DFT results

## B1 lead monoselenide(110) surface, 13.2 Å film
LDA results
remark: doubtful: it includes the strain energy of another functional's geometry
surface energy: 0.48 J/m2